Calculated properties

formula; space group; system; theory; remark; defect formation energy [eV]
orthorhombic Ga₂BN₃; Imm2; neutral antisite Ga on the N sublattice (Ga_N) (next to 1 B), 30-atom supercell, elemental reference states; DFT-HSE06; doubtful: it includes the strain energy of another functional's geometry; 7.27
orthorhombic cesium silver chloride Cs₂AgCl; Cmcm; neutral Cs vacancy (V_Cs) (7-fold site), 40-atom supercell, elemental reference states; DFT-PBEsol; doubtful; 1.33
HfZrV4; F-43m; neutral Hf vacancy, 24-atom cell, from the pure elements; DFT-HSE06; doubtful: it includes the strain energy of another functional's geometry; 1.89
cubic Nb-Ni compound NbNi₅; F-43m; neutral Ni vacancy (V_Ni) (6-fold site), 24-atom supercell, Nb-rich conditions; MACE-MPA-0 (machine-learned potential); -; 1.13
rhombohedral yttrium ruthenium oxide Y₃RuO₆; R-3; neutral Cu interstitial (Cuᵢ), 40-atom supercell, elemental reference states; DFT-r2SCAN; doubtful: it includes the strain energy of another functional's geometry; 2.96
tetragonal calcium nickel silicide CaNiSi₃; I4mm; neutral Ni vacancy (V_Ni), 25-atom supercell, elemental reference states; DFT-r2SCAN; -; 2.63
Cs2Sr2AsSb; P4mm; neutral Sr interstitial, 24-atom cell, from the pure elements; DFT-r2SCAN; -; 1.72
orthorhombic VWGeSi₃; Amm2; neutral Ge vacancy (Vac_Ge), 36-atom supercell, elemental reference states; PET-OMat-S (machine-learned potential); -; 1.95
monoclinic Fe-Pd-Au compound FePd₃Au; C2/c; neutral Fe vacancy (V_Fe), 30-atom supercell, elemental reference states; DFT-r2SCAN; -; 1.42
hexagonal calcium zinc germanide CaZnGe; P-6m2; neutral Ca vacancy (V_Ca) (site 1 of 2), 36-atom supercell, elemental reference states; mBEEF; doubtful: it includes the strain energy of another functional's geometry; 2.84
cubic Cu₃PS₄; P-43m; neutral antisite S on the Cu sublattice (S_Cu), 32-atom supercell, elemental reference states; DFT-r2SCAN; -; 2.40
hexagonal GeSi₅; P-6m2; neutral Si vacancy (V_Si) (site 4 of 5), 48-atom supercell, Ge-rich conditions; WC; doubtful: it includes the strain energy of another functional's geometry; 2.67
rhombohedral Al₃PO₇; R3m; neutral O vacancy (V_O) (3-fold site), 33-atom supercell, elemental reference states; DFT-HSE06; doubtful: it includes the strain energy of another functional's geometry; 7.22
triclinic indium gallium aluminum antimonide InGa₅Al₂Sb₈; P1; neutral Al vacancy (V_Al) (site 1 of 2), 32-atom supercell, elemental reference states; PET-MAD-S 1.6 (machine-learned potential); -; 2.29
Mg7NiO8; P4/mmm; neutral Mg vacancy (site 1 of 4), 32-atom cell, from the pure elements; r2SCAN+rVV10; doubtful: it includes the strain energy of another functional's geometry; 8.11
orthorhombic Ta-W-Mo compound TaW₂Mo; Pmmm; neutral W vacancy (V_W) (next to 4 Mo and 4 W), 32-atom supercell, elemental reference states; DFT-PBEsol; -; 4.70
monoclinic Sn₃GeSi₂; Cm; neutral Sn vacancy (V_Sn) (site 3 of 6), 36-atom supercell, elemental reference states; TM; doubtful: it includes the strain energy of another functional's geometry; 1.93
hexagonal Co-Pt-Ni compound CoPtNi₆; P-6m2; neutral antisite Co on the Ni sublattice (Co_Ni) (site 1 of 2), 24-atom supercell, elemental reference states; DFT-HSE06; doubtful: it includes the strain energy of another functional's geometry; -0.59
cubic magnesium aluminum niobium oxide Mg₄AlNbO₈; F-43m; neutral Mg vacancy (V_Mg), 56-atom supercell, elemental reference states; MACE-MPA-0 (machine-learned potential); -; 7.00
trigonal hafnium iron selenide Hf₆FeSe₂; P31m; neutral Hf vacancy (V_Hf) (14-fold site), 27-atom supercell, elemental reference states; DFT-PBEsol; -; 2.43
orthorhombic Cd₃ZnSe₂Te₂; Pmm2; neutral antisite Zn on the Cd sublattice (Zn_Cd) (site 3 of 3), 32-atom supercell, elemental reference states; DFT-HSE06; -; -0.05
tetragonal La-Cu-Zn compound La₄CuZn; P4/mmm; neutral antisite La on the Zn sublattice (La_Zn), 24-atom supercell, elemental reference states; SG4; doubtful: it includes the strain energy of another functional's geometry; 1.07
triclinic potassium manganese chloride KMnCl₃; P-1; neutral Cl vacancy (V_Cl) (site 1 of 3), 30-atom supercell, elemental reference states; PET-OMat-S (machine-learned potential); -; 3.41
Ni6HfGe4; P-6m2; neutral Ge vacancy (6-fold site), 33-atom cell, from the pure elements; DFT-PBEsol; -; 2.27